Simulation summary

HSE06+D3 predicts that Hf2SnSe6 [P-3m1] (+1% biaxial strain in the (0001) plane) has a computed band gap E_g of 1.29 eV. DFT-HSE06 gives NbVFe [No. 74] (-1.2% biaxial strain in the (010) plane) a computed band gap E_g of 0.00 eV. evGW0@r2SCAN gives Na3Hg2In3Te8 [No. 81] a computed band gap E_g of 1.47 eV. DFT-HSE06 predicts that MgAl2Se4 [No. 82] has a computed band gap E_g of 3.71 eV. HISS predicts that GaSH [P-6m2] has a computed band gap E_g of 0.00 eV. DFT-HSE06 gives Ta2Mo3Ni [No. 166] a computed band gap E_g of 0.00 eV. rVV10 predicts that K3Ga3S3Te2Se [No. 157] has a computed band gap E_g of 0.00 eV. r2SCANh predicts that RbTaF6 [No. 225] has a computed band gap E_g of 8.29 eV. DFT-PBEsol predicts that BaSrPt2O6 [Amm2] has a computed band gap E_g of 0.80 eV. DD-PBE0 gives K2MgH3F [No. 71] (at 4.5 GPa) a computed band gap E_g of 6.57 eV. r2SCAN-L gives Ir6SiGe [No. 121] (+1.5% uniaxial strain along [001]) a computed band gap E_g of 0.00 eV. M06-SX predicts that Mg3CdSe2Te2 [No. 160] has a computed band gap E_g of 2.19 eV. DFT-PBEsol gives GaAl2N2Sb [I-4m2] (on the lattice of GaAl2N2As) a computed band gap E_g of 0.00 eV. HSE06+D3(BJ) predicts that NbMoSe3Te [No. 156] (-2% biaxial strain in the (0001) plane) has a computed band gap E_g of 0.00 eV. DFT-PBEsol gives V3B4 [Immm] a computed band gap E_g of 0.00 eV. DFT-HSE06 gives HfRhP [No. 189] (on the lattice of TaRhP) a computed band gap E_g of 0.00 eV. DFT-HSE06 gives Sn3Ge2Pb7 [No. 8] a computed band gap E_g of 0.00 eV. DFT-HSE06 predicts that CsRb2Ir3Se6 [No. 8] has a computed band gap E_g of 1.96 eV. evGW@r2SCAN predicts that CaY2TiO6 [R3] (on the lattice of CaIn2TiO6) has a computed band gap E_g of 7.12 eV. DFT-r2SCAN predicts that Sn2AsI [R-3m] (on the lattice of Pb2AsI) has a computed band gap E_g of 0.00 eV. DFT (LDA) gives KNaCa2Br6 [No. 146] a computed band gap E_g of 4.64 eV. HSE12s+SOC predicts that HgSe [No. 62] has a computed band gap E_g of 0.83 eV. Experiment gives HgSe (F-43m) a band gap of 0.0 eV (zero-gap material). rMGGAC predicts that orthorhombic-II HfO2 (-2% uniaxial strain along [010]) has a computed band gap E_g of 3.81 eV. Measurements on unstrained HfO2 (monoclinic, P21/c) find a band gap of 5.7 eV. M06-SX predicts that ScAlN2 [No. 99] has a computed band gap E_g of 1.67 eV.